cubic LaPt4Zn (F-43m, cubic), copper-on-platinum substitution, substituted fraction x = 1/16 by r2SCAN+rVV10 => substitutional energy 0.47 eV
NaSr2RuO6 (P21/c), neutral Ru-on-Na antisite, 40-atom cell, from the pure elements by HSE06 hybrid DFT (remark: doubtful: it includes the strain energy of another functional's geometry) => formation energy -3.59 eV
tetragonal SrGa2Al6 (P4/mmm, tetragonal), germanium-on-aluminum substitution (site 2 of 3), substituted fraction x = 1/24 by MS0 (remark: doubtful: it includes the strain energy of another functional's geometry) => substitutional energy 0.24 eV
GaAl3P2As2 (P-4m2), neutral Al vacancy (next to 2 As and 2 P), 32-atom cell by HSE06 hybrid DFT => calculated widest DOS gap near the Fermi level E_F 1.500 eV, calculated E_gap (HOMO-LUMO) 0.000 eV
tetragonal CeCr2CSi2 (P4/mmm, tetragonal), neutral chromium antisite on the silicon site, 24-atom supercell by HSE06 hybrid DFT => N(E) within ~0.4 eV of E_F 0.611 states/eV per atom
tetragonal Nb5B2P (I4/mcm, tetragonal) by PET-OMat-S (machine-learned potential) => single-crystal elastic constant C44 155.4 GPa, Poisson's ratio (Voigt–Reuss–Hill average) 0.226
trigonal Au6GeBi2(0001) slab (P-3m1, trigonal), film thickness 5.8 Å by r2SCAN meta-GGA (remark: doubtful) => N(E) within ~0.2 eV of E_F 0.350 states/eV per atom
Ti4Ru (R-3m), (11-20) surface, 8.8 Å film by r2SCAN+SOC => N(E) within ~0.2 eV of E_F 1.163 states/eV per atom
tetragonal Fe3Pd2 (P4/mmm, tetragonal), platinum-on-palladium substitution (site 2 of 2), 25% Pt doping by PBEsol+DMFT => largest persistent d-electron local moment in the paramagnet 2.807 μB, maximum equal-time d-shell moment 2.939 μB
OsHCl6 (C2/m), Ir substituting for Os, 1 in 4 by rVV10 => net μ_spin per cell 1 μB, largest local spin magnetic moment μ_spin 1.542 μB
orthorhombic Ti2TaAl9 (Fmmm, orthorhombic), neutral aluminum vacancy (site 2 of 4), pure-element reservoirs, 36-atom supercell by r2SCAN meta-GGA => formation energy 2.87 eV
orthorhombic Ba6Au3AsP2 (Immm, orthorhombic) by r2SCAN meta-GGA => bulk modulus 41 GPa
tetragonal Mg2HfPd9 (P4/mmm, tetragonal), neutral palladium antisite on the magnesium site, 48-atom supercell by r2SCAN meta-GGA => N(E) within ~0.4 eV of E_F 0.732 states/eV per atom
triclinic Na2ZrGe2SO6 (P1, triclinic), distant pair by HSE06 hybrid DFT => minimum S–S separation 5.153 Å
Fe5C2 (C2/c), (001) surface, 12.2 Å film by DFT (PBEsol) => magnetic moment per atom 1.21 Bohr magnetons per atom
In5Ga3Te4Se4 (Cm), sheet, 1 layer by HSE06+D3(BJ) (remark: doubtful) => E_vac − E_VBM 5.57 eV
tetragonal ZrAlMoN3(110) slab (I4mm, tetragonal), film thickness 4.3 Å by DFT (PBEsol) (remark: doubtful) => N(E) within ~0.2 eV of E_F 0.571 states/eV per atom
monoclinic Sc3TeSe(010) slab (P21/m, monoclinic), film thickness 3.9 Å by HSE06 hybrid DFT => vacuum work function 3.18 eV
trigonal LiTl2GaF6 (P-3m1, trigonal), neutral thallium vacancy, pure-element reservoirs, 30-atom supercell by SevenNet-0 (machine-learned potential) => formation energy 1.84 eV
trigonal ordered Sn0.1875Si0.3125Ge0.5 (P3m1, trigonal), boron-on-silicon substitution (site 1 of 5), substituted fraction x = 1/15 by r2SCAN meta-GGA => lattice constant a 4.020 Å, c lattice constant 26.89 Å, average bond length at the dopant site (4 nearest neighbors) 2.187 Å, change in cell volume per atom -1.802 %
trigonal AgInSe2(11-20) slab (P3m1, trigonal), film thickness 8.6 Å by DFT-LDA => calculated minimum direct band gap 0.697 eV [expt.: bulk AgInSe2 (chalcopyrite, I-42d): band gap 1.2 eV (298 K)]
tetragonal Sr2Pt4NiSi3 (P-4m2, tetragonal), neutral silicon vacancy (4-fold site), 30-atom supercell by DFT (PBEsol) => N(E) within ~0.4 eV of E_F 0.627 states/eV per atom
hexagonal UReB3 (P63/mmc, hexagonal), lanthanum-on-uranium substitution, substituted fraction x = 1/6 by HISS => N(E) within ~0.4 eV of E_F 0.225 states/eV per atom
tetragonal In2AlNAs2 (I-4m2, tetragonal) by r2SCAN meta-GGA => average volume per atom 21.8 Å^3/atom